r²SCAN run on Al-terminated θ-CuAl2(001) with 16.0 O atoms per nm², deposited at random and annealed, mean of 2 samples, 144 Å² surface cell finished: average Al-O bonding distance, added atoms to substrate atoms = 1.82 Å, average Cu-O bonding distance, added atoms to substrate atoms = 2.01 Å
r²SCAN run on CsCl-type NiAl(110) with an ordered adlayer of one O atom per primitive surface cell, primitive surface cell (remark: the layer's order was imposed) finished: average Al-O bonding distance, added atoms to substrate atoms = 1.77 Å, average Ni-O bonding distance, added atoms to substrate atoms = 1.94 Å
r²SCAN run on O/ScAl(110), CsCl-type substrate, O coverage of 16.3 atoms/nm² after random deposition and anneal, mean of 2 samples, 128 Å² surface cell (remark: the bare face reconstructs in this cell) finished: average Al-O bonding distance, added atoms to substrate atoms = 1.83 Å, average Sc-O bonding distance, added atoms to substrate atoms = 2.12 Å